DFT results

Crystal; Symmetry; Case; Method; Remark; Result
GeSb4STe6; P-3m1; Pb substituting for Sb (next to 6 Te), 1 in 12; BLYP; doubtful: it includes the strain energy of another functional's geometry; energy of substitution -0.26 eV
VNbB; I4/mmm, #139; -; PBEsol; -; ΔH_f -0.60 eV/atom